Q: What does DFT (r2SCAN) give for YHf2Pt2 [I4/mmm] (remark: metallic, and in good metals electrons carry most of the heat)?
A: The K/G is 3.02, the P-wave velocity V_P is 3.95 km s⁻¹, the shear sound velocity is 1.89 km s⁻¹, the v_m is 2.13 km s⁻¹, the Θ_D is 225 K and the minimum phonon thermal conductivity is 0.54 W/m-K.

Task: estimate the DFT (r2SCAN) result for intermetallic Cu5ZnIn2 [P4/mmm].
Answer: formation energy per atom 0.01 eV/atom